First-principles data

Task: estimate the a collision-limit estimate on r2SCAN-D4//PBE0-D3(BJ) result for the gas-phase reaction NbH5 → NbH4 + H (remark: not checked against measurements).
Answer: upper-bound log10 k(p→∞) at 200 °C, with k in s⁻¹ -10.1, upper-bound log10 k(p→∞) at 300 °C, with k in s⁻¹ -5.6 and upper-bound log10 k(p→∞) at 400 °C, with k in s⁻¹ -2.4

Q: What does ωB97M-V//ωB97X-D3(BJ) give for the gas-phase dissociative ionization e⁻ + GaCp → Ga⁺ + Cp + 2 e⁻ (remark: not checked against measurements)?
A: The 0 K thermochemical threshold energy is 9.52 eV.

Q: What does rev-vdW-DF2//r2SCAN+rVV10 give for the etch reaction ZnCl2(s) + PMe3(g) → ZnCl2(PMe3)(g) of ZnCl₂ bulk (space group Pna21) (remark: only r2SCAN+rVV10 has a lab check's verdict)?
A: The overall reaction energy, normalized per atom removed is 0.33 eV.

Task: estimate the rev-vdW-DF2 on r2SCAN+rVV10 geometries result for one N2 molecule in organosilicate glass (SiCOH) with CH3/Si = 2/3 (Si₂₇C₁₈O₄₅H₅₄ model) (remark: not checked against measurements; the glass is a bond-switching model; in some cells the top is approximate, as no saddle converged, or the gas only turns or shifts at the saddle, or what the saddle joins is unconfirmed, or one of the path's saddles is unconfirmed, so the barrier may be too low).
Answer: energy barrier for permeation from the gas phase to the highest saddle point on the most favourable path through the glass, median across 5 simulation cells 0.25 eV and median diffusion activation energy ED (5 cells, maximum along the most favourable pathway through the glass, measured from the most stable site) 0.46 eV